Formula	Space group	System	Theory	Result
HgZnSSe(112̄0) surface	P3m1	d_slab = 4.0 Å	GGA-PBEsol	average nearest-neighbor distance 2.347 Å; film thickness measured between the outermost atomic centers 2.865 Å; smallest interatomic separation 2.238 Å
α-SnSe	-	2D form, number of layers: 1	rev-vdW-DF2	average nearest-neighbor distance 2.722 Å; vertical height h between the lowest and highest atoms 2.803 Å; a-axis length 4.272 Å; cell parameter along the b axis 4.341 Å
Ga2GeTe	R3m	(11-20) surface, 6.2 Å film	DFT-LDA	average nearest-neighbor distance 2.505 Å; film thickness measured between the outermost atomic centers 4.892 Å; smallest interatomic separation 2.437 Å
MoVS₄	Pmma	2D form, 3L	PBE+D3(BJ)	average nearest-neighbor distance 2.352 Å; vertical height h between the lowest and highest atoms 14.86 Å; average spacing between adjacent layers 5.891 Å